Ga2Te2S (space group Imm2) by HSE06 hybrid DFT -> theoretical least direct gap 2.43 eV, theoretical band gap with spin-orbit coupling 2.02 eV, theoretical least direct gap with spin-orbit coupling 2.22 eV